Simulation summary

We ran MS-B86bl on the (11-20) surface of Rb4PtAs2 (space group R-3m) (14.5 Å film) and found that its electron work function is 1.93 eV.